{"formula": "Sr2Ag2Zn15", "sg": "R-3m", "xc": "r2SCAN meta-GGA", "unscreened plasma energy of free electrons [eV]": 4.97, "least unscreened plasma energy over polarisations [eV]": 4.36, "lowest plasmon [eV]": 11.13, "plasmonic quality −ε1/ε2 at 633 nm": 0.60, "sunlight absorbed by an opaque piece [%]": 26, "daylight through a 10 nm film [%]": 18}
{"formula": "PdPt2Cu6", "sg": "R-3m", "xc": "r2SCAN meta-GGA", "unscreened plasma energy of free electrons [eV]": 5.52, "least unscreened plasma energy over polarisations [eV]": 4.76, "lowest plasmon [eV]": 13.36, "plasmonic quality −ε1/ε2 at 633 nm": 0.35, "sunlight absorbed by an opaque piece [%]": 34, "daylight through a 10 nm film [%]": 21}
{"formula": "Ti3S4", "sg": "P63/m", "xc": "r2SCAN meta-GGA", "unscreened plasma energy of free electrons [eV]": 1.84, "least unscreened plasma energy over polarisations [eV]": 1.65, "lowest plasmon [eV]": 2.79, "width of clear window above plasmon [eV]": 0.00, "sunlight absorbed by an opaque piece [%]": 54, "daylight through a 10 nm film [%]": 45}
{"formula": "η-phase (Nb3Ni2Si)", "xc": "r2SCAN meta-GGA", "unscreened plasma energy of free electrons [eV]": 1.71, "lowest plasmon [eV]": 20.09, "sunlight absorbed by an opaque piece [%]": 38, "daylight through a 10 nm film [%]": 19, "mean interband ε2 from 800 to 2500 nm": 63}
{"formula": "NbV3Ga2", "sg": "C2/m", "xc": "r2SCAN meta-GGA", "unscreened plasma energy of free electrons [eV]": 2.45, "least unscreened plasma energy over polarisations [eV]": 2.27, "lowest plasmon [eV]": 19.05, "sunlight absorbed by an opaque piece [%]": 42, "daylight through a 10 nm film [%]": 18, "width of hyperbolic range [eV]": 0.00}
{"formula": "ZnSc6Se3S2", "sg": "C2/m", "xc": "r2SCAN meta-GGA", "unscreened plasma energy of free electrons [eV]": 3.29, "least unscreened plasma energy over polarisations [eV]": 2.97, "lowest plasmon [eV]": 18.28, "plasmonic quality −ε1/ε2 at 633 nm": 0.24, "sunlight absorbed by an opaque piece [%]": 51, "daylight through a 10 nm film [%]": 47}
{"formula": "YRhIn", "sg": "P-62m", "xc": "r2SCAN meta-GGA", "unscreened plasma energy of free electrons [eV]": 3.35, "least unscreened plasma energy over polarisations [eV]": 2.87, "lowest plasmon [eV]": 13.20, "sunlight absorbed by an opaque piece [%]": 41, "daylight through a 10 nm film [%]": 28, "width of hyperbolic range [eV]": 0.00}
{"formula": "Ni5RuGa6", "sg": "Cmmm", "xc": "r2SCAN meta-GGA", "unscreened plasma energy of free electrons [eV]": 4.88, "least unscreened plasma energy over polarisations [eV]": 4.45, "lowest plasmon [eV]": 18.76, "plasmonic quality −ε1/ε2 at 633 nm": 0.15, "sunlight absorbed by an opaque piece [%]": 41, "daylight through a 10 nm film [%]": 37}
{"formula": "K4PdO4", "sg": "I4/m", "xc": "r2SCAN meta-GGA", "unscreened plasma energy of free electrons [eV]": 1.03, "least unscreened plasma energy over polarisations [eV]": 0.24, "lowest plasmon [eV]": 0.98, "interband onset [eV]": 5.35, "width of clear window above plasmon [eV]": 4.37, "sunlight absorbed by an opaque piece [%]": 79}
{"formula": "Ca3Bi5", "sg": "I-4m2", "xc": "r²SCAN+rVV10", "unscreened plasma energy of free electrons [eV]": 3.15, "least unscreened plasma energy over polarisations [eV]": 2.17, "lowest plasmon [eV]": 13.29, "plasmonic quality −ε1/ε2 at 633 nm": 0.51, "sunlight absorbed by an opaque piece [%]": 33, "daylight through a 10 nm film [%]": 21}
{"formula": "Zr3Pt5", "sg": "P4/mmm", "xc": "r2SCAN meta-GGA", "unscreened plasma energy of free electrons [eV]": 4.18, "least unscreened plasma energy over polarisations [eV]": 3.36, "lowest plasmon [eV]": 12.44, "sunlight absorbed by an opaque piece [%]": 51, "daylight through a 10 nm film [%]": 32, "width of hyperbolic range [eV]": 0.00}
{"formula": "TbCoC2", "sg": "Amm2", "xc": "r2SCAN meta-GGA", "unscreened plasma energy of free electrons [eV]": 2.21, "least unscreened plasma energy over polarisations [eV]": 2.05, "lowest plasmon [eV]": 16.03, "sunlight absorbed by an opaque piece [%]": 56, "daylight through a 10 nm film [%]": 39, "width of hyperbolic range [eV]": 0.00}
{"formula": "Zn5Ga6", "sg": "C2/m", "xc": "r2SCAN meta-GGA", "unscreened plasma energy of free electrons [eV]": 6.20, "least unscreened plasma energy over polarisations [eV]": 5.42, "lowest plasmon [eV]": 13.43, "plasmonic quality −ε1/ε2 at 633 nm": 0.62, "sunlight absorbed by an opaque piece [%]": 22, "daylight through a 10 nm film [%]": 8}
{"formula": "Ni2TaIn", "sg": "P4/mmm", "xc": "r2SCAN meta-GGA", "unscreened plasma energy of free electrons [eV]": 4.57, "least unscreened plasma energy over polarisations [eV]": 4.29, "lowest plasmon [eV]": 12.41, "sunlight absorbed by an opaque piece [%]": 49, "daylight through a 10 nm film [%]": 24, "width of hyperbolic range [eV]": 0.00}
{"formula": "Ni6Be5B", "sg": "Cmmm", "xc": "r2SCAN meta-GGA", "unscreened plasma energy of free electrons [eV]": 6.35, "least unscreened plasma energy over polarisations [eV]": 6.17, "lowest plasmon [eV]": 17.79, "plasmonic quality −ε1/ε2 at 633 nm": 0.28, "sunlight absorbed by an opaque piece [%]": 34, "daylight through a 10 nm film [%]": 30}
{"formula": "V4GaC3", "sg": "P63/mmc", "xc": "r2SCAN meta-GGA", "unscreened plasma energy of free electrons [eV]": 2.58, "least unscreened plasma energy over polarisations [eV]": 1.45, "lowest plasmon [eV]": 13.21, "sunlight absorbed by an opaque piece [%]": 42, "daylight through a 10 nm film [%]": 21, "width of hyperbolic range [eV]": 0.00}
{"formula": "Ba4Pt2Au5", "sg": "P2/m", "xc": "r2SCAN meta-GGA", "unscreened plasma energy of free electrons [eV]": 2.71, "least unscreened plasma energy over polarisations [eV]": 2.26, "sunlight absorbed by an opaque piece [%]": 57, "daylight through a 10 nm film [%]": 42, "width of hyperbolic range [eV]": 0.00, "mean interband ε2 from 800 to 2500 nm": 17}
{"formula": "ZrRh5Ga4", "sg": "P4/mmm", "xc": "r2SCAN meta-GGA", "unscreened plasma energy of free electrons [eV]": 4.36, "least unscreened plasma energy over polarisations [eV]": 3.91, "lowest plasmon [eV]": 13.57, "sunlight absorbed by an opaque piece [%]": 45, "daylight through a 10 nm film [%]": 25, "width of hyperbolic range [eV]": 0.00}
{"formula": "MnRuZn2", "sg": "I4/mmm", "xc": "r2SCAN meta-GGA", "unscreened plasma energy of free electrons [eV]": 5.37, "least unscreened plasma energy over polarisations [eV]": 5.14, "lowest plasmon [eV]": 15.94, "sunlight absorbed by an opaque piece [%]": 43, "daylight through a 10 nm film [%]": 18, "width of hyperbolic range [eV]": 0.00}
{"formula": "Ca3Au8Al3", "sg": "C2/m", "xc": "r2SCAN meta-GGA", "unscreened plasma energy of free electrons [eV]": 4.30, "least unscreened plasma energy over polarisations [eV]": 3.60, "lowest plasmon [eV]": 11.43, "plasmonic quality −ε1/ε2 at 633 nm": 0.88, "sunlight absorbed by an opaque piece [%]": 30, "daylight through a 10 nm film [%]": 31}
{"formula": "La2InGa4Al3", "sg": "P-4m2", "xc": "r2SCAN meta-GGA", "unscreened plasma energy of free electrons [eV]": 4.19, "least unscreened plasma energy over polarisations [eV]": 2.89, "lowest plasmon [eV]": 13.17, "plasmonic quality −ε1/ε2 at 633 nm": 0.16, "sunlight absorbed by an opaque piece [%]": 34, "daylight through a 10 nm film [%]": 16}
{"formula": "Pd2CuGa", "sg": "P4/mmm", "xc": "r2SCAN meta-GGA", "unscreened plasma energy of free electrons [eV]": 4.59, "least unscreened plasma energy over polarisations [eV]": 3.95, "plasmonic quality −ε1/ε2 at 633 nm": 0.37, "sunlight absorbed by an opaque piece [%]": 35, "daylight through a 10 nm film [%]": 25, "width of hyperbolic range [eV]": 0.00}
{"formula": "TaVCr", "sg": "Imma", "xc": "r2SCAN meta-GGA", "unscreened plasma energy of free electrons [eV]": 4.11, "least unscreened plasma energy over polarisations [eV]": 3.89, "lowest plasmon [eV]": 11.12, "sunlight absorbed by an opaque piece [%]": 39, "daylight through a 10 nm film [%]": 10, "width of hyperbolic range [eV]": 0.00}
{"formula": "Pt9In2Ga", "sg": "P4/mmm", "xc": "r2SCAN meta-GGA", "unscreened plasma energy of free electrons [eV]": 4.17, "least unscreened plasma energy over polarisations [eV]": 3.54, "lowest plasmon [eV]": 22.94, "sunlight absorbed by an opaque piece [%]": 39, "daylight through a 10 nm film [%]": 11, "width of hyperbolic range [eV]": 0.00}